First-principles data

With HSE06@PBE, we obtain for the (100) surface of Li2Sr2CTe (Pmn21) (8.2 Å film) a calculated electronic band gap of 0.65 eV.